DFT results

thermal atomic layer deposition of Mo on Mo(110) from Mo(C6H6)(CO)3 and (CH3)2NNH2, with Mo(C6H6)(CO)3 dosed first, doses: 10 Pa for 2 s then 100 Pa for 10 s, with 5 s purges / a mean-field microkinetic model on rev-vdW-DF2 (worse than guessing on published processes) (remark: this model missed its lab check; the model has no sink for the precursor's carbon, so any that stays limits growth; no growth of Mo, with solid C favoured; that may be false, as this functional puts deposition too far uphill; the precursor alone deposits more if its residues can form a compound) / net Mo deposition per ALD cycle at 400 °C: 0.00 atoms/nm²